With r2SCAN, we obtain for Cu1 Mg1 Sb2 [P4/nmm, tetragonal] a mass per unit volume of 6.303 g/cc, a ⟨dNN⟩ of 2.840 Å, a lattice parameter a of 4.251 Å, a c of 9.661 Å and an avg. NN distance at the Mg site (12 neighbors) of 3.168 Å.
With HSE06, we obtain for Ca1 Mg1 Rb2 Sb2 [I4mm, tetragonal] a mass per unit volume of 3.519 g/cc, a ⟨dNN⟩ of 3.277 Å, a lattice parameter a of 10.28 Å and a c of 17.11 Å.
Calculations on Br6 I1 Tl1 [P-1, triclinic] with r2SCAN yield a mass per unit volume of 4.479 g/cc, a ⟨dNN⟩ of 2.701 Å, a lattice parameter a of 5.409 Å, a lattice constant b of 7.248 Å, a c of 8.320 Å and an avg. NN distance at the Tl site (6 neighbors) of 3.490 Å.
Calculations on TaNi6Ga [P4/mmm] with r2SCAN yield a mass per unit volume of 10.87 g/cc, a ⟨dNN⟩ of 2.520 Å, a lattice parameter a of 3.599 Å, a c of 7.108 Å and an avg. NN distance at the Ta site (12 neighbors) of 2.545 Å.
With r2SCAN, we obtain for Al3 Ti2 W1 [Cmmm, orthorhombic] a mass per unit volume of 6.387 g/cc, a ⟨dNN⟩ of 2.710 Å, a lattice parameter a of 4.046 Å, a lattice constant b of 11.08 Å, a c of 4.180 Å and an avg. NN distance at the W site (12 neighbors) of 2.793 Å.
Calculations on Br1 Cl1 Cs1 O8 Rb1 [R3m, rhombohedral] with HSE06 yield a mass per unit volume of 3.199 g/cc, a ⟨dNN⟩ of 1.803 Å, a lattice parameter a of 5.913 Å, a c of 23.75 Å and an avg. NN distance at the Rb site (6 neighbors) of 2.986 Å.
With r2SCAN, we obtain for TaV4Mo [Cmmm] a mass per unit volume of 9.164 g/cc, a ⟨dNN⟩ of 2.556 Å, a lattice parameter a of 4.386 Å, a lattice constant b of 12.89 Å, a c of 3.082 Å and an avg. NN distance at the Ta site (14 neighbors) of 2.880 Å.
Calculations on C10H8As3O6Nb [C2, monoclinic] with r2SCAN+D3(BJ) yield a mass per unit volume of 2.373 g/cc, a ⟨dNN⟩ of 1.296 Å, a lattice parameter a of 10.10 Å, a lattice constant b of 14.93 Å, a c of 6.479 Å and a conventional unit cell angle β of 129.1 degrees.